Calculations on Ti6Se5O (P-62m) with MACE-MPA-0 (machine-learned potential) (remark: doubtful: the cell and its end members may not have kept one structure) yield an energy of mixing from TiO and TiSe in the P-6m2 structure of 143.3 meV/atom.